DFT results

NiSi<sub>2</sub>P<sub>3</sub> [Imm2, No. 44]
functional: r2SCAN
density of states within about 0.2 eV of the Fermi energy: 0.221 states/eV per atom
free-carrier plasma energy averaged over all directions: 2.621 eV
ρ<sub>0λ</sub> averaged over transport directions: 35.05 10⁻¹⁶ Ω m²